Q: What does r²SCAN+rVV10 give for an inhibitor layer of benzaldehyde (bound by benzaldehyde + H* → C7H7O*) on amorphous SiO2 with 4.1 OH per nm² (1.45 nm² cell, 0.7 molecules per nm²) (remark: one patch of a glass that a learned potential made; the slab has a lower form; this layer may not form)?
A: The fraction of the surface covered by the molecules' van der Waals spheres is 0.27, the diameter of the widest opening is 9.3 Å and the mean height of the molecules' top atoms above the surface is 1.8 Å.